Calculated properties

Calculations on monoclinic Na3Tl2NiO6 [#12] with r2SCAN+U yield a m_e* at 7° from a of 3.7 m₀, an electron effective mass along b of 8.8 m₀ and an effective mass of electrons at an angle of 7° to the normal of the ab plane of 10 m₀.

With r2SCAN, we obtain for rhombohedral Ba2SrB6O12 [#167] an in-plane (ab) electron effective mass of 0.70 m₀ and an effective mass of electrons along the crystallographic c axis of 0.42 m₀.

With r2SCAN+rVV10, we obtain for Cs2Hg2UCl6 [C2/m] an electron effective mass at 9° from [101] of 25 m₀.

Calculations on hexagonal Be3N2 with r2SCAN yield an in-plane (ab) electron effective mass of 0.45 m₀ and an effective mass of electrons along the crystallographic c axis of 0.25 m₀.

Calculations on orthorhombic HoCuS2 [#62] with r2SCAN yield an electron effective mass along b of 0.32 m₀, an effective mass of electrons along the crystallographic c axis of 2.7 m₀ and an electron effective mass along [100] of 3.4 m₀.

With r2SCAN, we obtain for triclinic TaTeO5 [#1] an electron effective mass at 20° from the b axis of 0.84 m₀, an electron effective mass at 17° from [11−1] of 1.2 m₀ and an electron effective mass at 15° from [101] of 1.8 m₀.

With r2SCAN+rVV10, we obtain for rhombohedral Na3LuCl6 [#148] an in-plane (ab) electron effective mass of 3.7 m₀ and an effective mass of electrons along the crystallographic c axis of 5.2 m₀.

With r2SCAN+rVV10, we obtain for triclinic C10H4O2S4 [#2] an electron effective mass at 17° from [110] of 2.5 m₀, an electron effective mass along a direction 16° from [001] of 3.7 m₀ and an electron effective mass at 15° from [1−10] of 5.0 m₀.

With r2SCAN+rVV10, we obtain for monoclinic LiCl·2H2O [#14] an electron effective mass along b of 0.49 m₀, an electron effective mass at 5° from [101] of 0.50 m₀ and an electron effective mass at 4° from [10−1] of 0.55 m₀.

With r2SCAN+rVV10, we obtain for KScP2S6 [Fdd2] an effective mass of electrons along the crystallographic c axis of 5.3 m₀, an electron effective mass along b of 6.0 m₀ and an electron effective mass along [100] of 6.3 m₀.

Calculations on tetragonal K5PPo [#123] with r2SCAN+rVV10 yield an in-plane (ab) electron effective mass of 0.20 m₀ and an effective mass of electrons along the crystallographic c axis of 0.22 m₀.

Calculations on monoclinic C11H8N2S [#4] with r2SCAN+rVV10 yield an electron effective mass along [100] of 2.1 m₀, an electron effective mass along b of 6.4 m₀ and an effective electron mass along c* of 7.0 m₀.

Calculations on monoclinic C16H11NOS [#9] with r2SCAN+rVV10 yield an electron effective mass at 4° from [101] of 2.9 m₀, an electron effective mass at 15° from [10−1] of 20 m₀ and an electron effective mass along b of 25 m₀.

Calculations on K3Ca2TcO6 [C2/m] with r2SCAN yield an electron effective mass along b of 40 m₀ and a m_e* (10° from a*) of 43 m₀.

With r2SCAN+U, we obtain for La2MgMnO6 [C2/m] a m_e* (5° from a*) of 1.7 m₀, an electron effective mass along b of 2.4 m₀ and an electron effective mass along a direction 5° from [001] of 2.5 m₀.

With r2SCAN+rVV10, we obtain for trigonal NaTl3Be2Cl8 [#164] an in-plane (ab) electron effective mass of 0.69 m₀ and an effective mass of electrons along the crystallographic c axis of 0.74 m₀.

With r2SCAN, we obtain for monoclinic CuIrS2 [#11] a m_e* (7° from a*) of 0.47 m₀ and a conduction-band effective mass normal to that direction of 0.38 m₀.

Calculations on InAl2N3 [Cc] with r2SCAN yield a m_e* (12° from a*) of 0.25 m₀, an electron effective mass along b of 0.26 m₀ and an electron effective mass along a direction 12° from [001] of 0.27 m₀.

Calculations on monoclinic Ca6PoSe5 [#12] with r2SCAN+rVV10 yield an electron effective mass at 6° from [10−1] of 0.39 m₀, an electron effective mass at 6° from [101] of 0.40 m₀ and an electron effective mass along b of 0.41 m₀.

With r2SCAN, we obtain for tetragonal PbTiO4 [#109] an in-plane (ab) electron effective mass of 0.65 m₀ and an effective mass of electrons along the crystallographic c axis of 0.32 m₀.

Calculations on FrEuW2O8 [C2/c] with r2SCAN+U yield a m_e* (13° from a*) of 7.0 m₀, an electron effective mass along b of 14 m₀ and an electron effective mass along a direction 13° from [001] of 24 m₀.

Calculations on Sr3Al3Ge2SbO14 [P321] with r2SCAN yield an in-plane (ab) electron effective mass of 0.45 m₀ and an effective mass of electrons along the crystallographic c axis of 0.44 m₀.

With r2SCAN, we obtain for hexagonal Cs2Pt [#194] an in-plane (ab) electron effective mass of 1.0 m₀ and an effective mass of electrons along the crystallographic c axis of 0.28 m₀.

Calculations on trigonal InTiSbO6 [#163] with r2SCAN yield an in-plane (ab) electron effective mass of 0.59 m₀ and an effective mass of electrons along the crystallographic c axis of 2.2 m₀.

Calculations on trigonal NaCoCrF6 [#163] with r2SCAN+U yield an in-plane (ab) electron effective mass of 45 m₀.

With r2SCAN+rVV10, we obtain for monoclinic Li2In2SiSe6 [#9] an electron effective mass at 15° from [101] of 0.31 m₀ and a conduction-band effective mass normal to that direction of 0.38 m₀.

With r2SCAN+rVV10, we obtain for monoclinic In(NH3)2F3 [#12] a m_e* (3° from a*) of 0.42 m₀ and a conduction-band effective mass normal to that direction of 0.54 m₀.

Calculations on NaMnBr3 [R-3] with r2SCAN+U+rVV10 yield an in-plane (ab) electron effective mass of 4.7 m₀.

With r2SCAN+U, we obtain for monoclinic BaCuCrF7 [#5] an electron effective mass along b of 13 m₀ and an effective mass of electrons along the crystallographic c axis of 23 m₀.

Calculations on Pb2SICl [P3m1] with r2SCAN+rVV10 yield an in-plane (ab) electron effective mass of 0.53 m₀ and an effective mass of electrons along the crystallographic c axis of 0.27 m₀.

Calculations on rhombohedral Sr2CuO2Cl [#166] with r2SCAN yield an in-plane (ab) electron effective mass of 0.90 m₀ and an effective mass of electrons along the crystallographic c axis of 0.95 m₀.

With r2SCAN, we obtain for triclinic Ti2ON2 [#1] a m_e* at 9° from a of 0.89 m₀, an electron effective mass at 19° from [01−1] of 0.92 m₀ and an effective mass of electrons (14° from the normal to the a–c plane) of 0.97 m₀.